{"formula": "orthorhombic Cd₃SnS₂Se₂", "sg": "Cmmm", "xc": "PET-MAD-S 1.6 (machine-learned potential)", "lowest optical phonon at the zone centre (negative if imaginary) [cm⁻¹]": 26.36}
{"formula": "monoclinic SnFBr", "sg": "C2/m", "case": "at 2 GPa", "xc": "r2SCAN+rVV10", "lowest optical phonon at the zone centre (negative if imaginary) [cm⁻¹]": 42.48}
{"formula": "trigonal HfZrPtS₆", "sg": "P3m1", "xc": "PET-OMAD-S+D3(BJ) (machine-learned potential)", "lowest optical phonon at the zone centre (negative if imaginary) [cm⁻¹]": 34.13}
{"formula": "Ni3In2Se2", "sg": "R-3m", "case": "-0.75% biaxial strain in the (11-20) plane", "xc": "DFT (PBEsol)", "lowest optical phonon at the zone centre (negative if imaginary) [cm⁻¹]": 81.24}
{"formula": "chalcopyrite CuInS2", "sg": "I-42d", "case": "+3% biaxial strain in the (001) plane", "xc": "DFT (PBEsol)", "lowest optical phonon at the zone centre (negative if imaginary) [cm⁻¹]": 72.16, "mean lattice thermal conductivity at 300 K [W/(m K)]": 10.03, "lattice thermal conductivity across the c axis at 300 K [W/(m K)]": 10.36, "lattice thermal conductivity along the c axis at 300 K [W/(m K)]": 9.370, "mean lattice thermal conductivity at 300 K with a single isotope of each element [W/(m K)]": 10.09, "measured": "unstrained CuInS2 (chalcopyrite, I-42d): thermal conductivity = 0.037 W/(cm K)"}
{"formula": "monoclinic Sr₂CaMoO₆", "sg": "C2/m", "xc": "SevenNet-0+D3(BJ) (machine-learned potential)", "lowest optical phonon at the zone centre (negative if imaginary) [cm⁻¹]": 69.10}
{"formula": "tetragonal Pd₇Tl", "sg": "I4/mmm", "xc": "r2SCAN meta-GGA", "lowest optical phonon at the zone centre (negative if imaginary) [cm⁻¹]": 79.82}
{"formula": "tetragonal RbLiHgSe₂", "sg": "I4̄m2", "xc": "DFT (PBEsol)", "lowest optical phonon at the zone centre (negative if imaginary) [cm⁻¹]": 49.74}